We ran a dielectric-dependent hybrid with spin–orbit coupling on β-Al0.75Ga1.25O3/β-Al0.75In0.25GaO3 on β-Ga2O3(−201) (remark: this method failed a lab check: barrier for holes) and found that its hole barrier from the first layer into the second is -0.159 eV.